Calculated properties

Within DFT (r2SCAN), cubic MoMnGe (F-43m, #216) is found to have an atomic volume of 15.5 Å3/atom.
Within DFT (r2SCAN), tetragonal Sc2GeS (I41/amd, #141) is found to have an atomic volume of 19.5 Å3/atom.